Computed values

With PET-MAD-S 1.6 (machine-learned potential), we obtain for AgInSe2 (Fd-3m) a formation energy from the elements of -0.47 eV atom⁻¹. When AgInSe2 (I-42d) is measured, the formation enthalpy is -241.8 kJ/mol.
Calculations on Hf1 Se4 Ti1 (C2) with rVV10 yield a formation energy from the elements of -1.17 eV atom⁻¹.
With vdW-DF2, we obtain for B1 Hf2 Ni6 (Fm-3m) a formation energy from the elements of -0.41 eV atom⁻¹.
With BLYP, we obtain for C1 Mg1 Sc2 Sn1 (P4/mmm) a formation energy from the elements of -0.65 eV atom⁻¹.
With MS1, we obtain for P1 Si1 Te2 Ti2 (P-4m2) (remark: doubtful: it includes the strain energy of another functional's geometry) a formation energy from the elements of -0.69 eV atom⁻¹.
With SevenNet-0 (machine-learned potential), we obtain for Cu1 Zn7 (R-3m) a formation energy from the elements of -0.03 eV atom⁻¹.
With BLYP, we obtain for Pb5 S2 Se1 Te2 (R-3m) (remark: doubtful: it includes the strain energy of another functional's geometry) a formation energy from the elements of -0.54 eV atom⁻¹.
Calculations on La2ZnSb4 (P-4m2) with DFT (r2SCAN) yield a formation energy from the elements of -0.95 eV atom⁻¹.
With LAK, we obtain for Bi1 O6 Sb1 Sr2 (C2/m) a formation energy from the elements of -2.33 eV atom⁻¹.
With mBEEF, we obtain for CrAg3Te4 (Ima2) (remark: doubtful: it includes the strain energy of another functional's geometry) a formation energy from the elements of -0.09 eV atom⁻¹.
With hybrid DFT (HSE06), we obtain for Fe1 Mn3 Pd4 (P4/mmm) (remark: not the ground state; doubtful: it includes the strain energy of another functional's geometry) a formation energy from the elements of -0.53 eV atom⁻¹.
Calculations on FeSbTe (P21/c) with hybrid DFT (HSE06) yield a formation energy from the elements of 0.17 eV atom⁻¹.
Calculations on Ba1 Mg1 Pb1 (P4/nmm) with DFT (PBEsol) yield a formation energy from the elements of -0.54 eV atom⁻¹.
Calculations on CoRhNiAg (Cmm2) with hybrid DFT (HSE06) (remark: doubtful: it includes the strain energy of another functional's geometry) yield a formation energy from the elements of 0.16 eV atom⁻¹.
Calculations on Pb1 Pd4 Sc4 Sn1 (P4/mnc) with DFT (PBEsol) yield a formation energy from the elements of -0.85 eV atom⁻¹.
Calculations on Ca1 H4 K2 (I4/mmm) with SevenNet-0 (machine-learned potential) yield a formation energy from the elements of -0.35 eV atom⁻¹.